Computed values

bare Ge(100), with buckled dimers (p(2×2)), Cl atom (in Cl3Si; bonded to Si; one of 3 alike) of the adsorbed product of the step SiCl3* → SiCl2* + Cl* (earlier: Si2Cl6 dissociates at its bond to SiCl3; SiCl3 = trichlorosilyl), coverage 0.78 per nm²
functional: r2SCAN ΔSCF on r2SCAN+rVV10 geometries
remark: not checked against measurements; the product may have lower forms
Cl 2p3/2 core-electron binding energy shift (ΔCEBE) relative to Cl bound to Si in an isolated Si2Cl6 molecule: -2.03 eV
ΔBE_initial(Cl 2p3/2) vs. Cl bonded to Si in Si2Cl6(g): -0.33 eV
Cl 2p3/2 BE shift due to final-state effects, referenced to Cl bound to Si in Si2Cl6 vapor: -1.70 eV

beta-molybdenum disilicide, P_i
functional: r2SCAN with HSE06 band edges
remark: an unsure finite-size correction; a lower state may be missing; a charge may not be stable; this method missed its lab check
(3+/+) transition level above the valence band: 0.01 eV
(3+/+) transition level below the conduction band: 0.53 eV

Ru migration along the Σ5 (210)[001] symmetric tilt grain boundary in fcc Ir
functional: r2SCAN
remark: this method missed its lab check
E(substitutional Ru) − E(most stable Ru state there): 0.00 eV
relative stability of the Ru_Ir–V_Ir pair (energy above the most stable Ru state there): 1.36 eV
energy of the Ru interstitial/interstitialcy relative to the lowest-energy Ru configuration there: 1.96 eV

gaseous W(CO)4(PH3), name: tetracarbonyl(phosphine)tungsten
functional: binary-encounter-Bethe (BEB) theory on G0W0 levels//ωB97X-D3(BJ)
remark: not checked against measurements
k_iz (Maxwellian, T_e = 2 eV): 1.5e-15 m³/s
k_iz (Maxwellian, T_e = 3 eV): 8e-15 m³/s
k_iz (Maxwellian, T_e = 5 eV): 3.9e-14 m³/s
k_iz (Maxwellian, T_e = 10 eV): 1.8e-13 m³/s

tantalum trialuminide (I4/mmm), (C_i + V_Al) complex, empty 2b Al site, TiAl3-type (D0_22) structure
functional: LAK + defect scattering theory
remark: not checked against measurements; only the initial slope, as a whole at.% may add far less; spin-orbit coupling would change it
Tr(Δρ_0)/(3c) (c → 0): 35.3 μΩ cm per at.%

vapor-phase conversion of InH2(CH3) and BH3 into InH3 and BH2CH3 by exchange of ligands
functional: ωB97M-V//ωB97X-D3(BJ)
remark: not checked against measurements
ΔH_rxn at 298 K: -37.2 kJ mol⁻¹
reaction Gibbs energy Δ_rG at 100 °C and 1 bar: -35.7 kJ mol⁻¹
reaction Gibbs energy Δ_rG at 200 °C and 1 bar: -35.6 kJ mol⁻¹
reaction Gibbs energy Δ_rG at 300 °C and 1 bar: -35.5 kJ mol⁻¹
reaction Gibbs energy Δ_rG at 400 °C and 1 bar: -35.5 kJ mol⁻¹

GeO2 on Ge(001), Ge atom (bonded to 3 Ge at 2.48 to 2.54 Å; 4.7 Å from the defect's centre; 2.1 Å into the Ge from the interface) at interstitial H (charge -1; 5.0 Å into the Ge from the interface) in a stack
functional: PBEsol ΔSCF on HSE06 geometries
remark: atoms' shifts narrowly missed their lab check; one small model of the interface
germanium 2p core-electron binding energy relative to its average inside the Ge with the defect absent: -0.72 eV
Ge 2p initial-state shift with respect to the average binding energy in the interior of the germanium without the defect: -0.73 eV
screening contribution to the Ge 2p binding-energy shift with respect to the average inside the germanium without the defect: 0.01 eV

rutile germanium dioxide, Ni_Ge, charge -1, spin 1/2, about D2h symmetry, nucleus: O with 2 Ge at 1.85 to 1.88 Å and 1 Ni at 1.88 Å, 1.88 Å from the atom with the most spin, mean of 4 alike
functional: HSE06
¹⁷O principal hyperfine coupling constant (smallest in magnitude): -10.7 MHz
¹⁷O principal hyperfine coupling constant (middle by magnitude): -13.4 MHz
largest-magnitude principal value of the ¹⁷O hyperfine tensor: -13.6 MHz
core spin-polarisation contribution to A_iso(¹⁷O): -2.18 MHz

Si2H6 at the Si-terminated (111) surface of CoSi2 precovered by 1.3 iPr-amd per nm², 1.49 nm² cell, iPr-amd: N,N'-diisopropylacetamidinate
functional: rev-vdW-DF2
r_max(Si–H), adsorbate-internal bonds: 1.50 Å
Si–Si bond distance in the adsorbate: 2.35 Å

Y-doped polar orthorhombic HfO2 (Pca2₁) with Y on 6.25% of cation sites and charge-compensating vacancies on 1.56% of O sites, film constrained in plane to the (111) net of the polar phase, biaxially strained by +3%, own lowest-energy orientation, alloy modeled by one Hf30Y2O63 SQS
functional: r2SCAN
remark: not checked against measurements
film energy relative to the polar orthorhombic phase (Pca2_1) film: 0.0 meV per formula unit

gallium zinc oxide (amorphous, 1 Ga per 2 Zn), Ga atom (bonded to 5 O; to 6 O without the defect; 2.59 Å from the defect) at interstitial H (charge -1; as a hydroxyl; nearest metals Ga at 2.4 Å, Ga at 2.6 Å, Zn at 2.6 Å, Zn at 2.8 Å and Zn at 3.0 Å)
functional: r2SCAN
remark: not checked against measurements; a learned potential made the glass; metals trap two of the electrons, and in HSE06 such forms are almost never as stable as charge +1; without the cell's charged background, about 0.2 eV higher per unit of positive charge; with the core hole its sign may differ
initial-state gallium 1s core-electron binding energy minus its mean value in the film without defects: 0.19 eV
Ga 1s binding energy shift without final-state effects, relative to the same atom in the absence of the defect: 0.24 eV

alpha-quartz silica (P3221), (Ga_Si + S_O) complex, charge +2, spin 1/2, about C1 symmetry, nucleus: Ga with 4 O at 1.74 to 2.01 Å, part of the defect, 3.6 Å from the atom with the most spin
functional: DD-PBE0 on HSE06 geometries
remark: the isotropic part lacks core polarization
A_iso(⁶⁹Ga): -4.28 MHz
⁶⁹Ga anisotropic hyperfine parameter b (A∥ = a + 2b): 0.51 MHz

O_i near the SiO2/Si0.75Ge0.25(001) interface, Si0.75Ge0.25 strained to Si, in Si0.75Ge0.25, 0.8 Å from interface 2, bonds to 2 Si in charge state 0, to 2 Si in charge state -2
functional: HISS
remark: one site in one model; a metastable level in HSE06; its rebonding leaves an atom further out short of a bond; the same calculation in HSE06 missed its lab check
ε(-1/-2) − E_VBM, Si0.75Ge0.25: 0.76 eV

Ti2AlC (P63/mmc), vacancy-mediated migration of Cr, on the Al sublattice, in a pair with one Al vacancy
functional: r2SCAN
μ(Cr) at the transition state: 3.56 Bohr magnetons
saddle-point relaxation volume: 2.5 Å^3
d_min(Cr-Al) at the TS: 2.85 Å
d_min(Cr-Ti) at the TS: 2.86 Å

Ia-3 In2O3 with 9.5×10²⁰ I atoms/cm³ occupying 2.08% of the O positions, neutral dopants in a periodic supercell, undoped r2SCAN lattice parameters, without SOC
functional: HSE06 on r2SCAN geometries
remark: this method missed its lab check
Fermi level relative to the valence band maximum: 3.770 eV
energy upshift ΔE of the fundamental absorption edge: 1.195 eV
m*_opt (electrons): 0.372 m_e
bare plasma energy: 1.88 eV

a shorted capacitor of wurtzite Al0.67Sc0.33N (0001) between Ti-ended TiN(111) electrodes, 8 cation planes thick, ordered alloy with zigzag chains of the rarer cation, rock-salt TiN strained to fit the film, single domain, with 1/3 F added for each outermost cation at its top interface, polarized away from the top interface
functional: PBEsol with a finer k-mesh on r2SCAN+rVV10 geometries
remark: not checked against measurements; the electrode is strained by up to 5.6%; an interface reacted; includes any change in the interface's reconstruction
energy change from the stoichiometric interface (relative to F2 at 0 K, uncorrected): -3.31 eV per F added